According to r2SCAN, YNi5Si3 (Pnma) has a ρ × λ (worst axis) of 38.0 ×10⁻¹⁶ Ω m².

At the r2SCAN level, MgCdS2 (Cm) shows a bulk-to-shear modulus ratio of 3.16, a longitudinal sound velocity of 4.95 km/s, a transverse wave speed c_T of 2.34 km/s, a v_m of 2.63 km/s, a Debye temperature of 271 K and a minimum lattice contribution to the thermal conductivity of 0.64 W/(m·K).

At the r²SCAN+U shifted to the HSE06 gap level, Na4FeSbO6 (C2) shows a long-wavelength index of refraction of 1.82, an ε_∞ of 3.31, a n(589 nm) of 1.86, an optical anisotropy Δn in the long-wavelength limit of 0.081, a birefringence value (Δn) at λ = 589 nm of 0.095 and a V-number of 25.

According to r2SCAN, Co5RhIr4 (P-1) has a total magnetic moment per atom of 0.00 μB per atom.

According to r2SCAN, BaNiHfS3 (Cmcm) has a mean Bader effective charge Q_B of Ba of 1.43 e, a mean Bader effective charge Q_B of Ni of 0.24 e, a mean Bader effective charge Q_B of Hf of 2.12 e and a mean Bader effective charge Q_B of S of -1.27 e.

According to r2SCAN, TlV2S4 (Imm2) has an E(VB) − E(VB−1) in the spin channel of the valence-band maximum of 0.41 eV.

According to r²SCAN+rVV10, BaMnSe3 (C2/c) has a nearest-neighbour Mn–Se distance of 2.48 Å and a nearest-neighbour Ba–Se distance of 3.34 Å.

At the r2SCAN level, BaNi2Al (Pmmn) (remark: metallic, and in good metals electrons carry most of the heat) shows a bulk-to-shear modulus ratio of 2.59, a longitudinal sound velocity of 3.94 km/s, a transverse wave speed c_T of 1.99 km/s, a v_m of 2.23 km/s, a Debye temperature of 240 K and a minimum lattice contribution to the thermal conductivity of 0.57 W/(m·K).